compound, symmetry, method, result
monoclinic PmHoO2Te, No. 11, r2SCAN shifted to the HSE06 gap, refractive index at 589 nm normal to the bc plane 2.42; refractive index for 589 nm light polarised parallel to the b-axis 2.48; refractive index along the c axis at 589 nm 2.60
tetragonal Sr3SnSe4, No. 123, r2SCAN+rVV10 shifted to the HSE06 gap, no(589 nm) 3.77; refractive index along the c axis at 589 nm 2.78
trigonal Cs3BaPb2Cl9, No. 164, r2SCAN shifted to the HSE06 gap+SOC, no(589 nm) 1.84; refractive index along the c axis at 589 nm 1.85
Ba4PbO5, I4, r2SCAN shifted to the HSE06 gap, no(589 nm) 2.18; refractive index along the c axis at 589 nm 2.13
trigonal RbKUBr6, No. 163, r2SCAN+U shifted to the HSE06 gap, no(589 nm) 1.70; refractive index along the c axis at 589 nm 1.69
orthorhombic Na(ClO2)F2, No. 63, r2SCAN shifted to the HSE06 gap, "n (E ∥ a, λ = 589 nm) 1.82; refractive index for 589 nm light polarised parallel to the b-axis 1.46; refractive index along the c axis at 589 nm 1.64"
monoclinic Cs3K2P4, No. 12, r2SCAN+rVV10 shifted to the HSE06 gap, "RI at 589 nm (vibration direction 4° from b) 2.28; refractive index (589 nm, 46° from c) 2.34; index of refraction at 22° to the a-axis for a wavelength of 589 nm 2.73"
tetragonal Ag2MgSiSe4, No. 121, r2SCAN+rVV10 shifted to the HSE06 gap, no(589 nm) 2.66; refractive index along the c axis at 589 nm 2.78
monoclinic Rb2Nd(NO3)5·4H2O, No. 9, r2SCAN shifted to the HSE06 gap, refractive index at 589 nm approximately along c* 1.56; refractive index for 589 nm light polarised parallel to the b-axis 1.58; index of refraction at 7° to the a-axis for a wavelength of 589 nm 1.61
orthorhombic CoP3O9, No. 56, r2SCAN+U shifted to the HSE06 gap, "n (E ∥ a, λ = 589 nm) 1.72; refractive index for 589 nm light polarised parallel to the b-axis 1.81; refractive index along the c axis at 589 nm 1.74"
PdClF2, P1, r2SCAN shifted to the HSE06 gap, "index of refraction at 49° to the a-axis for a wavelength of 589 nm 3.09; RI at 589 nm (vibration direction 24° from b) 3.54; refractive index (589 nm, 22° from c) 4.65"
alpha-copper pyrophosphate, -, r2SCAN shifted to the HSE06 gap, "index of refraction at 27° to the a-axis for a wavelength of 589 nm 1.64; refractive index (589 nm, 48° from c) 1.83; refractive index for 589 nm light polarised parallel to the b-axis 1.85"
TlScTe2, P63/mmc, r2SCAN+rVV10 shifted to the HSE06 gap, no(589 nm) 4.22; refractive index along the c axis at 589 nm 3.86
monoclinic CaPb2TeO6, No. 14, r2SCAN shifted to the HSE06 gap, "refractive index for 589 nm light polarised parallel to the b-axis 2.20; refractive index (589 nm, 22° from c) 2.22; index of refraction at 13° to the a-axis for a wavelength of 589 nm 2.25"
hexagonal TbAg3(CN)6·3H2O, No. 193, r2SCAN+rVV10 shifted to the HSE06 gap, no(589 nm) 1.95; refractive index along the c axis at 589 nm 1.99
monoclinic YbBr3 (ytterbium(III) bromide), No. 12, r2SCAN+rVV10 shifted to the HSE06 gap, refractive index at 589 nm approximately along c* 2.19; refractive index for 589 nm light polarised parallel to the b-axis 2.20; index of refraction at 7° to the a-axis for a wavelength of 589 nm 2.23
monoclinic K4As2Se5, No. 14, r2SCAN+rVV10 shifted to the HSE06 gap, "index of refraction at 16° to the a-axis for a wavelength of 589 nm 2.52; refractive index for 589 nm light polarised parallel to the b-axis 2.81; refractive index (589 nm, 16° from c) 3.62"
rhombohedral LiTbS2, No. 166, r2SCAN shifted to the HSE06 gap, no(589 nm) 2.48; refractive index along the c axis at 589 nm 2.36
triclinic LaVON2, No. 1, r2SCAN shifted to the HSE06 gap, "refractive index (589 nm, 49° from c) 3.41; index of refraction at 30° to the a-axis for a wavelength of 589 nm 3.54; RI at 589 nm (vibration direction 33° from b) 3.86"
Ra2BiTaO6, R-3, r2SCAN shifted to the HSE06 gap+SOC, no(589 nm) 2.35; refractive index along the c axis at 589 nm 2.34
monoclinic Na2PbHfTe4, No. 10, r2SCAN+rVV10 shifted to the HSE06 gap, refractive index at 589 nm approximately along c* 3.21; refractive index for 589 nm light polarised parallel to the b-axis 4.06; index of refraction at 4° to the a-axis for a wavelength of 589 nm 5.54
CsHoS2, P63/mmc, r2SCAN+rVV10 shifted to the HSE06 gap, no(589 nm) 2.29; refractive index along the c axis at 589 nm 2.23
CsInSb, C2/m, r2SCAN+rVV10 shifted to the HSE06 gap, "refractive index nearly perpendicular to (100) at a wavelength of 589 nm 3.23; refractive index (589 nm, 7° from c) 3.97; refractive index for 589 nm light polarised parallel to the b-axis 4.09"
tetragonal ordered Mg0.2Cd0.8O, No. 139, r2SCAN shifted to the HSE06 gap, no(589 nm) 2.33; refractive index along the c axis at 589 nm 2.29